Task: estimate the TPSS result for monoclinic ordered YTa₀.₅Nb₀.₅O₄ (space group No. 3) (keeping the Sc₂TaNbO₈ lattice).
Answer: calculated band gap 3.69 eV

Task: estimate the r²SCAN result for tetragonal Sr₂MgWO₆ (space group No. 87) (biaxially strained by -1% in the (001) plane).
Answer: lowest optical phonon at the zone centre (negative if imaginary) 65.24 cm⁻¹, mean electronic relative permittivity 4.062, long-wavelength refractive index (mean over directions) 2.015 and birefringence (extraordinary less ordinary index) 0.014

Task: estimate the PET-MAD-S 1.6 (machine-learned potential) result for WRuN2 (space group P3m1).
Answer: volume 10.1 Å³ per atom

Task: estimate the GGA-PBEsol result for a 2D sheet of HfSnS₂Se₂.
Answer: work function 5.87 eV

Q: What does rev-vdW-DF2 give for monoclinic Mg₂CuGeO₄ (space group No. 8)?
A: The shortest distance from Mg to its first shell of neighbours is 2.014 Å and the longest distance from Mg to its first shell of neighbours is 2.156 Å.

Q: What does optB88-vdW give for Sn2GeSeTe2 (space group P-3m1) (+3.6% shear strain between [0001] and [1-100])?
A: The energy relative to the unstrained cell is 5.512 meV/atom and the shear stress is 1.621 GPa.

Task: estimate the GGA-PBE result for rhombohedral ordered CdS₀.₂Se₀.₄Te₀.₄ (space group No. 160) (biaxially strained by -3% in the (0001) plane).
Answer: strain normal to the (0001) plane 2.476 %

Q: What does EAM (force field) give for tetragonal Fe₃Pt₂Ni₃ (space group No. 99)?
A: The lowest optical phonon at the zone centre (negative if imaginary) is 92.10 cm⁻¹.

Task: estimate the GGA-PBEsol result for cubic perovskite BaSnO₃ (remark: doubtful).
Answer: hole mass (harmonic mean over directions) 0.933 m_e

Task: estimate the r²SCAN result for monoclinic LaScSi₂O₇ (space group No. 5) (biaxially strained by +0.8% in the (010) plane).
Answer: mean electron effective mass 2.13 electron masses

Q: What does GGA-PBE give for monoclinic YGaAl₄N₆ (space group No. 8) (under biaxial strain of +4.5% in the (100) plane, other dimensions fixed)?
A: The mean electron effective mass is 0.23 electron masses.

Q: What does r²SCAN give for AlBNAs (space group Cm) (remark: doubtful: it includes the strain energy of another functional's geometry)?
A: The formation energy is -0.38 eV per atom.